Cl abstraction from adsorbed Al(CH3CH(CH2)CH3)2Cl, yielding Al(CH3CH(CH2)CH3)2* + Cl*, on the Al/Cu-terminated (001) face of η2-CuAl (axes b < c < a) was studied in rev-vdW-DF2, where its Al-Cl separation at the saddle point for the dissociating bond equals 4.54 Å, its transition-state imaginary-mode wavenumber with immobile slab atoms, sign dropped equals 17 cm-1, its net QTAIM charge on the adsorbate in the transition state equals -0.50 e and its ZPE difference between transition state and initial state equals -0.02 eV. the reaction Al(C2H5)Cl2* → Al(C2H5)Cl* + Cl* on Al-terminated D023-ZrAl3(110) was studied in rev-vdW-DF2, where its Al-Cl separation at the saddle point for the dissociating bond equals 3.14 Å, its transition-state imaginary-mode wavenumber with immobile slab atoms, sign dropped equals 68 cm-1, its net QTAIM charge on the adsorbate in the transition state equals -1.29 e and its ZPE difference between transition state and initial state equals -0.01 eV. Within rev-vdW-DF2, AlCl3* → AlCl2* + Cl* on F-precovered, Al-terminated Al3Ta(110) (15.1 F/nm²) (lateral cell area: 1.4 nm²) (remark: the surface itself rearranges; counts from the reactant's rearranged layer; the search may have missed a lower arrangement of the layer; may include a further rebuilding of the surface) is found to have an Al-Cl separation at the saddle point for the dissociating bond of 2.61 Å, a transition-state imaginary-mode wavenumber with immobile slab atoms, sign dropped of 74 cm-1, a net QTAIM charge on the adsorbate in the transition state of 0.10 e and a ZPE difference between transition state and initial state of -0.01 eV. Within rev-vdW-DF2, surface decomposition of AlCl2F* to AlClF* + Cl* on the Al termination of Ni2Al3(10-11) is found to have an Al-Cl separation at the saddle point for the dissociating bond of 3.27 Å, a transition-state imaginary-mode wavenumber with immobile slab atoms, sign dropped of 73 cm-1, a net QTAIM charge on the adsorbate in the transition state of -1.60 e and a ZPE difference between transition state and initial state of -0.02 eV.